| Formula | Space group | Case | Theory | Result |
|---|---|---|---|---|
| tetragonal BaBe₂PAs | I4mm | - | r²SCAN | hole effective mass (harmonic mean over directions) 0.200 m_e |
| tetragonal NbAs | P4/nmm | on the lattice of HfAs | LDA | D(E) averaged from about 0.2 eV below to about 0.2 eV above E_F 0.793 states/eV per atom; mean Fermi speed 4.242 10⁵ m/s |
| spinel MgGa₂O₄ | Fd3̄m | - | PBEsol | largest normal-mode wavenumber at the simulation cell's Brillouin-zone center 678.8 cm-1 |
| tetragonal Na₃SbSe₄ | I4̄2m | - | PBEsol | wavenumber of the lowest-lying optical phonon at the Brillouin zone centre (negative if imaginary) 28.14 cm-1 |
| tetragonal Sc₄Ta₄Sn₃Ge | I4mm | - | PBEsol | D(E) averaged from about 0.4 eV below to about 0.4 eV above E_F 0.738 states/eV per atom |
| LuSc3S4F4 | I4mm | +0.75% biaxial strain in the (110) plane | r2SCAN+SOC | atomic volume 14.3 Å3/atom |
| cubic Ag₈B₃C | Pm3̄m | - | HISS | D(E) averaged from about 0.4 eV below to about 0.4 eV above E_F 0.360 states/eV per atom |
| cubic Zn₃Y | Pm3̄m | - | SCAN | D(E) averaged from about 0.2 eV below to about 0.2 eV above E_F 0.766 states/eV per atom; mean Fermi speed 5.366 10⁵ m/s |